Simulation summary

Calculations on the ordered MnAs₀.₅Sb₀.₅ (11-20) surface (space group P-6m2) (3.7 Å film) with GGA-PBEsol (remark: doubtful) yield a spin polarization around the Fermi energy of -25.33 %. With r²SCAN, we obtain for the (11-20) face of Mg-Zn-Ga compound MgZnGa (space group P-6m2) (6.5 Å film) a calculated Eg of 0.00 eV. Calculations on the Pt-Cu-Ag compound Pt₈Cu₃Ag (space group P-4m2) with EAM (force field) yield a highest Gamma-point phonon wavenumber of the calculated cell of 236.1 cm^-1. With GGA-PBEsol, we obtain for the Y-Ru-Ag compound Y₄Ru₂Ag (space group R-3m) a volume per atom of 22.4 Å³/atom. With HSE06+D3(BJ), we obtain for a P-on-Ge substitution (PGe) in La₂GeI₂ (space group R-3m) (1 in 7) (remark: doubtful) a total magnetization of the cell of 1 μ_B. With DFT-LDA, we obtain for the (100) surface of CaCo2P2 (space group P4/nmm) (15.4 Å film) an average DOS within approximately ±0.2 eV of the Fermi level of 0.625 states/eV per atom. With vdW-DF, we obtain for InSb₃S₂Te₄ (space group P1) an electron band mass of 0.28 mₑ. Calculations on a (100) film of Sr-Sc-Sn compound SrScSn (about 7 Å thick (on the ordered crystal's own axes)) with HSE yield an average DOS within approximately ±0.2 eV of the Fermi level of 1.137 states/eV per atom. With r²SCAN, we obtain for Pb substituting for Ir in Cs2KIrF6 (space group Fm-3m) (1 in 4) a mean dopant-site bond length (CN = 6) of 2.395 angstrom and a relative change in volume per atom of 6.282 %. Calculations on a (001) film of Ca-Rh-Sn compound CaRhSn₂ (about 15 Å thick, with In for the outermost Sn) with SCAN+rVV10 (remark: doubtful) yield an average DOS within approximately ±0.2 eV of the Fermi level of 0.479 states/eV per atom. With r²SCAN+D3(BJ), we obtain for an As-on-Se substitution (AsSe) (site 1 of 2) in In₄S₃Se₂Te (space group Cm) (1 in 6) a substitution energy E_sub of 1.78 eV. Calculations on LiCd3Ti4Al4Ga4 (space group Fmm2) with r²SCAN yield a volume per atom of 16.4 Å³/atom. Calculations on a neutral As vacancy (VAs) (site 4 of 5) in Al₇P₂As₅ (space group Cm) (42-atom cell) with DFT-LDA (remark: doubtful) yield a total magnetization of the cell of 0.495 μ_B and a max. atomic spin moment ms of 0.028 μ_B. Calculations on a neutral Ga-on-Si antisite (GaSi) in platinum gallium silicide Pt₂GaSi (space group P2₁/m) (32-atom cell) with HSE yield an average DOS within approximately ±0.4 eV of the Fermi level of 0.170 states/eV per atom. Calculations on In3GaAs4 (space group Pm-3m) with rSCAN (remark: doubtful: it includes the strain energy of another functional's geometry) yield a formation energy referenced to the Fm-3m phases of InAs and GaAs of 29.04 meV per atom. With HSE06+D3(BJ), we obtain for a sheet of HfTaS₂Se₂ (space group C2/m) (2 layers) a calculated Eg of 0.00 eV. With SevenNet-0 (machine-learned potential), we obtain for the ordered CdS₀.₇₅Se₀.₂₅ (010) surface (space group C2/m) (5.8 Å film) a surface formation energy of 0.57 J/m^2. Calculations on a neutral Te vacancy (site 1 of 5) in Pt5S2Se3Te5 (space group P3m1) (60-atom cell, from the pure elements) with PET-OMat-S (machine-learned potential) (remark: doubtful: it includes the strain energy of another functional's geometry) yield a formation energy of 1.76 eV. With GGA-PBEsol, we obtain for a neutral As-on-Sb antisite in Zr10CrSb4As (space group C2) (32-atom cell) an average DOS within approximately ±0.4 eV of the Fermi level of 0.844 states/eV per atom. Calculations on a neutral Ta vacancy in TaNb2N3 (space group P-3m1) (48-atom cell) with HSE yield an average DOS within approximately ±0.4 eV of the Fermi level of 0.149 states/eV per atom. Calculations on the La-Pt-Pd compound La₄PtPd₃ (space group Pmm2) with GGA-PBEsol yield an average DOS within approximately ±0.4 eV of the Fermi level of 0.750 states/eV per atom, a Hill shear modulus of 21.18 GPa, a VRH-averaged elastic modulus E of 58.35 GPa and a Voigt-Reuss-Hill Poisson ratio ν_VRH of 0.377. With r²SCAN+SOC, we obtain for a neutral vanadium vacancy (Vac_V) in V-Mo-Ru compound V₂MoRu (space group P4/mmm) (32-atom cell) an average DOS within approximately ±0.4 eV of the Fermi level of 0.630 states/eV per atom. With DD-PBE0, we obtain for a Te-on-Br substitution (TeBr) (4-fold site) in cesium lithium bromide CsLi₂Br₃ (space group P-4m2) (1 in 24) a calculated ε(lowest unoccupied) − ε(highest occupied) of 3.114 eV, a total magnetization of the cell of 1 μ_B and a max. atomic spin moment ms of 0.572 μ_B. With r²SCAN, we obtain for the Ba-Zn-Cd-Ga compound BaZnCdGa₂ (space group C2) an average DOS within approximately ±0.4 eV of the Fermi level of 0.422 states/eV per atom.